Calculated properties

[r2SCAN ΔSCF on r2SCAN+rVV10 geometries] Si(100)-(2×1), with one H on each dimer atom, surface Si atom (bonded to H and 2 Si, and to O of the adsorbate; level with the adsorbate-free surface's top heavy atom) beside reacted MoO2Cl2 (split into Cl2HMoO (with H from the slab, on Si) and O (on Si)), coverage 0.85 per nm² (remark: its lab check passed, but had no case like this; other products may be lower): EB(Si 2p3/2) (adsorbate-free surface E_vac = 0, calibrated to one experimental line) = 104.93 eV, EB(Si 2p3/2) − EB(substrate Si 2p3/2) = 1.08 eV, Si 2p3/2 initial-state shift vs. the substrate line = 0.43 eV, final-state (screening) contribution to the Si 2p3/2 binding energy shift from the substrate line = 0.65 eV